Calculations on Al2B2Fe2Pd in Cmmm, no. 65 (under biaxial strain of -2.4% in the (001) plane, other dimensions fixed) with PET-OMat-S (machine-learned potential) yield an energy relative to the unstrained structure of 17.60 meV/atom and an average in-plane stress (tensile positive) of -11.84 GPa. Calculations on BaCd2P2 in P-3m1, no. 164 (+3% isotropic strain within the (11-20) plane) with r2SCAN yield an energy relative to the unstrained structure of 15.80 meV/atom and an average in-plane stress (tensile positive) of 3.191 GPa.